Formula  Space group  Case  Theory  DOS within ~0.4 eV of E_F [states/eV per atom]
ordered Au4Sn0.5Si0.5  P-42m, tetragonal  -  DFT-LDA  0.188
ordered TiNb0.5Ta1.5N3  R3, rhombohedral  on the lattice of Ti2NbMo3N6  vdW-DF-cx  0.377